{"formula": "trigonal HfSSe", "sg": "P3m1, no. 156", "case": "+0.5% biaxial strain in the (0001) plane", "xc": "HSE06 hybrid DFT", "calculated band gap Eg [eV]": 1.32}
{"formula": "AlIn3Sb2N2", "sg": "Cmm2", "case": "at 3 GPa", "xc": "DFT (PBEsol)", "lattice constant a [Å]": 6.608, "b [Å]": 8.465, "c lattice constant [Å]": 5.985, "crystallographic density Dx [g/cm³]": 6.379, "avg. NN distance rNN [Å]": 2.199, "⟨d⟩ from the N site to its 4 NNs [Å]": 2.129}